Computed values

r²SCAN run on CaTiSb2 (space group R3m), (11-20) surface, 6.0 Å film finished: electron affinity χ = 3.34 eV